First-principles data

Task: estimate the PBEsol result for YNiB2 (Amm2) (constrained to the YNiC2 lattice) (remark: without LO-TO splitting).
Answer: highest zone-center phonon 1131 cm⁻¹